Calculated properties

1. CuPd6Sb (P4/mmm): r2SCAN meta-GGA interband ε_2 averaged over 800–2500 nm 48
2. Ga3PtLa2 (Fmmm): r2SCAN meta-GGA gallium 4s occupation number per atom 1.1, centre of gravity of the occupied Ga 4s states with respect to the Fermi energy -6.48 eV, gallium 4p occupation number per atom 2.2, centre of gravity of the occupied Ga 4p states with respect to the Fermi energy -2.24 eV
3. PbCo2(HPO3)3 (Cm): r2SCAN+U single-crystal elastic constant C46 -4.7 GPa
4. ordered Ba0.2Ca0.8Au (P4/mmm): r2SCAN meta-GGA density of states at the Fermi energy including spin-orbit interaction 0.57 per eV per atom
5. ordered ScHf0.5Zr0.5P2 (P2/m): r2SCAN meta-GGA ΔE_f -1.60 eV/atom
6. Al2Au3Zr (P63/mmc): r2SCAN meta-GGA EFG tensor eigenvalue V_zz for Zr -4.77 ×10²¹ V/m², quadrupole asymmetry parameter for zirconium 0.00, Zr quadrupolar coupling magnitude 20.3 MHz, highest NQR transition frequency for Zr 6.09 MHz, EFG tensor eigenvalue V_zz for Al 1.79 ×10²¹ V/m², quadrupole asymmetry parameter for aluminum 0.00
7. CoWB (P21/m): r2SCAN meta-GGA ω_p 2.29 eV, r.m.s. Fermi speed 2.11 ×10⁵ m/s, ρλ 21.7 ×10⁻¹⁶ Ω m², ħω_p,min 1.59 eV, maximum Drude plasma frequency 3.16 eV, ρλ product along the best axis 12.1 ×10⁻¹⁶ Ω m²
8. C16H28Mg3N2O24 (P-1): r2SCAN+rVV10 splitting of the top two valence bands 0.01 eV
9. CoFeZrSc (P4mm): r2SCAN meta-GGA magnetic moment on the scandium atom -0.05 Bohr magnetons, magnetic moment on the zirconium atom -0.10 Bohr magnetons, magnetic moment on the iron atom 1.47 Bohr magnetons, magnetic moment on the cobalt atom -1.29 Bohr magnetons
10. barium carbodiimide (BaCN2) (P3121): r2SCAN shifted to the HSE06 gap n_o(589 nm) 2.01, n (E ∥ c, λ = 589 nm) 1.96
11. Rh4YSi2 (Pnma): r2SCAN meta-GGA EFG tensor eigenvalue V_zz for Y 1.84 ×10²¹ V/m², quadrupole asymmetry parameter for yttrium 0.43
12. AlAg2Mg (P4/mmm): r2SCAN meta-GGA ΔE_f -0.12 eV/atom
13. VCo2Si (P4/mmm): r2SCAN meta-GGA reflectance at 450 nm 57 %, reflectance at 550 nm 55 %, reflectance at 633 nm 51 %, reflectance at 650 nm 51 %
14. PuLu2O6 (Immm): r2SCAN+U average QTAIM atomic volume of Lu 11.3 Å3, average QTAIM atomic volume of Pu 13.4 Å3, average QTAIM atomic volume of O 12.0 Å3
15. Zn17ZrSc (R3m): r2SCAN meta-GGA shear modulus of elasticity 65.8 GPa, tensile modulus 163 GPa, Poisson's coefficient ν 0.24, density 7.38 g/cm³, incompressibility K 105 GPa, A^U 0.02
16. HfZr8 (P6/mmm): r2SCAN meta-GGA average QTAIM atomic volume of Hf 21.6 Å3, average QTAIM atomic volume of Zr 23.1 Å3